Formula & System & Method & Remark & Volume of migration, defined as +∂Em/∂p [Å3] \\
\hline
rhombohedral lanthanum aluminium oxide & migration of the Ru interstitial, path: the lowest for long-range travel, charge +1 & DFT (PBEsol) & rough, as the host's stress is far from linear; a rival form or path lies close; an unconfirmed saddle; depends on the cell's size; not checked against measurements & 4.1 \\